In experiments on InPO4 (orthorhombic, Cmcm), the band gap is 4.5 eV. When InPO4 (space group I-4, no. 82) is calculated with DFT (r2SCAN), the r2SCAN gap without the coupling is 4.09 eV.
When Mn5(AsO4)3Cl (space group P6_3/m, no. 176) is calculated with r2SCAN+U, the largest spin moment within a sphere is 4.30 μB and the best other order less best altermagnet is -0.6 meV per magnetic atom.
We ran r2SCAN+rVV10 on Ba2Mg2Bi2Sb (space group C2/m, no. 12) and found that its mean Bader charge (Ba) is 1.31 e, its mean Bader charge (Mg) is 1.50 e, its mean Bader charge (Bi) is -1.83 e and its mean Bader charge (Sb) is -1.97 e.
When CsNaCdCl4 (space group P2_1/m, no. 11) is calculated with r2SCAN+SOC, the valence spin splitting is 0.00 meV, the valence spin splitting coefficient α is 0.00 eV Å, the conduction spin splitting is 0.00 meV and the conduction spin splitting coefficient α is 0.00 eV Å.
When Ta6Mo5Mn (space group Immm, no. 71) is calculated with DFT (r2SCAN), the mean Bader charge (Ta) is 0.56 e, the mean Bader charge (Mo) is -0.61 e and the mean Bader charge (Mn) is -0.29 e.
When orthorhombic kappa-Ga2O3 is calculated with DFT (r2SCAN), the elastic constant (C44) is 78.4 GPa, the elastic constant (C55) is 52.1 GPa and the elastic constant (C66) is 98.6 GPa.
We ran r2SCAN+rVV10 on Li2ScPuTe4 (space group P2/m, no. 10) and found that its nearest neighbours (Li–Te) is 2.95 Å, its nearest neighbours (Sc–Te) is 2.95 Å and its nearest neighbours (Pu–Te) is 3.10 Å.
We ran DFT (r2SCAN) on Pt12AuSb3 (space group P4/mmm, no. 123) and found that its resistivity times mean free path along worst axis is 34.3 ×10⁻¹⁶ Ω m².
When Y5Rh3 (space group P4/ncc) is calculated with DFT (r2SCAN), the states at the Fermi level per eV per atom of its element (Y 4d) is 0.74 and the states at the Fermi level per eV per atom of its element (Rh 4d) is 0.22.
When InAlSb2 (space group I-42d) is calculated with r2SCAN+rVV10 shifted to the HSE06 gap, the calculated onset above band gap is 0.07 eV, the onset of direct absorption at 10 per μm is 2.26 eV, the direct absorption at 589 nm is 5.5 per μm and the efficiency of an ideal solar cell 0.5 μm thick by direct absorption is 30.1 %.
When C4H6N14Ni (space group P-1, no. 2) is calculated with r2SCAN+rVV10, the energy above hull is 362 meV/atom, the cohesive energy is 4.47 eV/atom and the density is 2.10 g/cm³.
We ran r2SCAN shifted to the HSE06 gap on La4MnOS6 (space group P6_3mc, no. 186) and found that its refractive index at 589 nm (across c) is 2.57 and its refractive index at 589 nm (along c) is 2.61.
We ran DFT (r2SCAN) on Sc6RhAu5 (space group Cmmm, no. 65) and found that its electrons per atom (filled shells, Sc 3d) is 1.8, its band centre from the Fermi level (filled shells, Sc 3d) is -2.47 eV, its electrons per atom (filled shells, Rh 4d) is 8.5, its band centre from the Fermi level (filled shells, Rh 4d) is -2.51 eV, its electrons per atom (filled shells, Au 5d) is 9.6 and its band centre from the Fermi level (filled shells, Au 5d) is -5.28 eV.
We ran DFT (r2SCAN) on HfZrIn2 (space group P4/mmm) and found that its nearest neighbours (Hf–In) is 3.12 Å and its nearest neighbours (Zr–Zr) is 3.12 Å.
We ran DFT (r2SCAN) on Y2Rh5AgGe2 (space group P4/mbm, no. 127) and found that its width of hyperbolic range is 0.00 eV and its mean interband ε2 from 800 to 2500 nm is 32.
We ran DFT (r2SCAN) on Nb2Pd3 (space group I4/mmm, no. 139) and found that its plasma frequency is 5.51 eV, its rms Fermi velocity is 5.67 ×10⁵ m/s, its resistivity times mean free path is 9.91 ×10⁻¹⁶ Ω m², its lowest plasma frequency is 4.29 eV, its highest plasma frequency is 6.03 eV and its resistivity times mean free path along best axis is 8.42 ×10⁻¹⁶ Ω m².